According to r2SCAN+rVV10, monoclinic WTeSe [No. 6] has an energy of formation of -0.32 eV per atom.
At the PBEsol level, the (110) surface of B2 RuAl [Pm-3m] (10.6 Å film) shows a work function of 4.81 eV.
According to MACE-MPA-0 (machine-learned potential), the (100) surface plane of tetragonal lanthanum oxychloride [No. 129] (thickness t = 8.1 Å) has a surface energy of 0.66 J/m².
According to PBEsol, orthorhombic TiSnGe4Si2O16 [No. 25] has a hole mass (harmonic mean over directions) of 1.384 m_e and an energy of mixing from SnGe2SiO8 and TiGe2SiO8 in the Pmmn structure of 2.548 meV/atom.
At the PBE level, a film with its surfaces parallel to the (11-20) planes of AlBN2 (around 9 Å thick, {110} surface in the parent cubic setting, substitutional P on the outermost N sites) shows an ionization potential of 5.32 eV.
According to PBE+D3(BJ), a neutral Bi-on-Te antisite (next to 2 Bi and 1 Sb) in a sheet of BiSbTe3 (20-atom cell) (remark: doubtful) has a net spin moment of the cell of 0.050 μB and a largest spin moment on one atom of 0.007 μB.
At the PW91 level, the (110) surface plane of rock-salt strontium telluride [No. 225] (thickness t = 7.1 Å) (remark: doubtful: it includes the strain energy of another functional's geometry) shows a surface energy of 0.62 J/m².
According to PBE+D3(BJ), a two-dimensional crystal of monoclinic BiSbSe2Te [No. 12] (number of layers: 1) has a mean distance to the nearest neighbour of 2.877 Å, a height between the outermost atoms of 7.281 Å, a lattice constant a of 4.132 Å and a lattice constant b of 7.177 Å.
According to HSE06@PBE, the (0001) surface of Si3As3N [P63/m] (3.8 Å film) has a calculated band gap of 2.87 eV.
According to PBE+D2, Ge at the In position (site 1 of 2) in monoclinic InGaAlN3 [No. 8] (1 of 6 replaced) (remark: doubtful: it includes the strain energy of another functional's geometry) has a substitution energy of 0.28 eV.
At the PBE level, the (110) surface plane of orthorhombic Fe2CoNiB2 [No. 42] (thickness t = 7.1 Å) (remark: doubtful: it includes the strain energy of another functional's geometry) shows a surface energy of 2.53 J/m².
At the r2SCAN+D4 level, the (11-20) surface plane of rhombohedral NaBiSSe [No. 160] (thickness t = 8.2 Å) shows an electron affinity of 3.02 eV.
According to rVV10, monoclinic PtSe2O5 [No. 15] has a bulk modulus of 28 GPa.
According to PET-OMAD-S+D3(BJ) (machine-learned potential), Hg3S2Te [P3m1] has a volume of 27.2 Å³ per atom.
At the PW91 level, Zr at the Hf position in tetragonal HfNbC2 [No. 123] (1 of 8 replaced) (remark: doubtful: it includes the strain energy of another functional's geometry) shows a substitution energy of 0.08 eV.
At the PBEsol level, orthorhombic HfZr2TiNbN5 [No. 44] shows a density of states within about 0.4 eV of the Fermi level of 0.379 states/eV per atom and an energy of mixing from HfTi3NbN5 and HfZr3NbN5 in the Imm2 structure of 15.66 meV/atom.
At the LDA level, Bi at the Se position (site 1 of 2) in rhombohedral Pb4SSe3 [No. 166] (1 of 12 replaced) shows a substitution energy of 1.84 eV.
At the PBEsol level, the (11-20) surface plane of trigonal InGaAlAs3 [No. 156] (thickness t = 4.2 Å) shows an electron affinity of 3.53 eV.
At the GLLB-SC level, the (010) surface plane of monoclinic Ge2SiN4 [No. 11] (thickness t = 7.6 Å) shows a calculated band gap of 2.50 eV.
According to HSE06, GeSi2N4 [Pm] has a calculated widest gap near the Fermi level of 5.085 eV and a calculated gap between filled and empty levels of 5.085 eV.
According to PBE+D4, the (11-20) surface of wurtzite InP [P63mc] (6.2 Å film) has an ionization potential of 5.51 eV. In experiments on InP (phase not stated), the ionisation energy is 5.69 eV (photothreshold).
According to MACE-MPA-0 (machine-learned potential), B at the O position in tetragonal Mg6SnPbO2 [No. 139] (1 of 6 replaced) has a substitution energy of 6.93 eV.
According to HSE06@PBE, WMoO6 [Amm2] has a calculated band gap of 1.81 eV.
According to PET-OMAD-S (machine-learned potential), the (111) surface of C [Fd-3m] (12.3 Å film, hydrogen-capped) has a surface energy relative to the bulk and H2 molecules of -0.911 J/m².